Computed values

Sr4GeTe5 (I4/mmm), lattice fixed to that of Sr4SnTe5 / sX-LDA / computed band gap: 1.39 eV